Crystal	Symmetry	Case	expt.	Theory	Remark	Result
Cu4AlTe5	I-4	(310) surface	-	r²SCAN+rVV10	-	surface formation energy 0.55 J/m^2
SrCoMoN3	P21, monoclinic	-	-	r²SCAN+rVV10	-	max. atomic moment 1.55 Bohr magnetons; saturation magnetization 0.00 T; energy of the lowest non-ferromagnetic order relative to the ferromagnetic state -32 meV per magnetic atom
MgZrAs2Se6	R-3m, rhombohedral	-	-	r²SCAN+rVV10	-	atomic volume 23.5 A^3/atom
NbRe2Rh5	Pmmn	-	-	r²SCAN	-	modulus of rigidity (G) 163 GPa; modulus of elasticity in tension 416 GPa
TiNb3S6	P6322, hexagonal	-	-	r²SCAN	-	modulus of rigidity (G) 71 GPa; modulus of elasticity in tension 170 GPa
Zr3Ti3Cr6Ge5Si	P-62m, hexagonal	(11-21) face	-	r²SCAN	-	surface formation energy 2.05 J/m^2
cupric oxide	P4/mbm, tetragonal	-	CuO (C2/c): ordered moment = 0.65 μB (for Cu)	r²SCAN	the magnetic order is undecided	max. atomic moment 0.62 Bohr magnetons; saturation magnetization 0.28 T; Fermi-level spin polarization magnitude 29 %; energy of the lowest non-ferromagnetic order relative to the ferromagnetic state -38.8 meV per magnetic atom
Ca3Ag4Au3	Pnma, orthorhombic	-	-	r²SCAN	-	atomic volume 22.1 A^3/atom
CuMgMnPtSe4	P3m1	-	-	r²SCAN+rVV10	-	formation energy -0.64 eV/atom
Sr2LaSbO6	P21/c, monoclinic	-	-	HSE	-	theoretical band gap 5.52 eV
Co3Ge	P63/mmc, hexagonal	-	-	r²SCAN	the magnetic order is undecided	magnetic moment 1.09 μ_B/atom
YCoTiI7	C2/m, monoclinic	-	-	r²SCAN+U+rVV10	-	max. atomic moment 2.63 Bohr magnetons; saturation magnetization 0.00 T; energy of the lowest non-ferromagnetic order relative to the ferromagnetic state -10 meV per magnetic atom
BaLaO2	P63/mmc, hexagonal	-	-	r²SCAN	-	ρ 6.54 g/cm3; formation energy ΔEcp relative to the most competing phases 95 meV per atom; energy of cohesion 5.82 eV/atom; DOS(EF) 0.18 per eV per atom
Sr3YFeN4	P-1	-	-	r²SCAN	-	atomic volume 17.3 A^3/atom
Ag2MnSe3S	P21, monoclinic	-	-	r²SCAN+rVV10	-	theoretical band gap 0.56 eV
ZrNbFe4	F-43m, cubic	-	-	GGA-PBEsol	-	formation energy -0.20 eV/atom
Al2Ge2O7	P-1	(011) surface	-	r²SCAN	-	surface formation energy 1.24 J/m^2
FeRhAl2	Pmmn, orthorhombic	-	-	r²SCAN	-	ρ 6.67 g/cm3; formation energy ΔEcp relative to the most competing phases 50 meV per atom; energy of cohesion 4.98 eV/atom; DOS(EF) 0.38 per eV per atom
Fe4Mo2O9	P-1, triclinic	-	-	r²SCANh	-	atomic volume 10.4 A^3/atom
SrSnGeO5	C2/c, monoclinic	-	-	r²SCAN	-	atomic volume 13.5 A^3/atom
Y2NbO5	R-3m, rhombohedral	-	-	r²SCAN	-	atomic volume 12.3 A^3/atom
La2GaP	Cmcm, orthorhombic	-	-	r²SCANh	-	atomic volume 28.6 A^3/atom
Tc2ZnSi3	P4/nmm, tetragonal	-	-	HSE	-	theoretical band gap 0.00 eV
Y3SbO7	Amm2, orthorhombic	-	-	r²SCAN+rVV10	-	formation energy -3.26 eV/atom